First-principles data

At the r2SCAN+rVV10 level, the reaction HfI4 → HfI3* + I* at a full inhibitor layer of butylphosphonic acid (bound by BuPO3H2 → PC4H10O3* + ½ H2; 5.4 per nm²), less one molecule per cell, on bare W(110) (1.48 nm² cell) (remark: the inhibitors move aside, over an unknown barrier; the reference layer relaxed to a lower form) shows a q_Bader of the reacting W atom at the transition state of 0.10 e, a q_Bader of the reacting Hf atom at the transition state of 2.04 e and a q_Bader of the reacting I atom at the transition state of -0.47 e.